Computed values

Formula  Case  Theory  d_min(H_molecule–S_inhibitor) [Å]  Vertical distance of the precursor's Ru above the undisturbed layer's highest heavy atom [Å]  net Bader charge of the adsorbed molecule [e]
clean ruthenium (0001) surface  bis(ethylcyclopentadienyl)ruthenium adsorbed on a full inhibitor layer of methanethiol (bound by MeSH → CH3S* + ½ H2; 6.3 per nm²), less one molecule per cell,, 1.57 nm² supercell  r2SCAN+rVV10  2.72  2.6  -0.01